Calculated properties

compound; case; method; near-Fermi-level density of states (DOS, window half-width ≈ 0.2 eV) [states/eV per atom]
PtCu; (11-20) film, about 10 Å thick ({110} on the underlying cubic axes), with Ag for the outermost Cu; RPBE; 0.608